Formula	System	Functional	Remark	Result
the gas-phase dissociation RhI(CO)3⁺ → RhI(CO)2 + CO⁺	-	ωB97M-V//ωB97X-D3(BJ)	not checked against measurements	dissociation energy at 0 K 7.03 eV
amorphous TiO2 with 4.1 OH per nm²	tricarbonyl(trimethylenemethane)ruthenium adsorbed on a full inhibitor layer of trimethoxy(propyl)silane (bound by Si(nPr)(OMe)3 + H* → SiC5H13O2* + CH4O; 2.0 per nm²), 1.46 nm² cell, gas at 10 Pa	transition-state theory on HSE06-D3(BJ)//r²SCAN+rVV10	not checked against measurements; one patch of a glass that a learned potential made; with estimated vibrations	log10 of the equilibrium fractional coverage by the intact molecule, ignoring reactions (250 °C) -7.7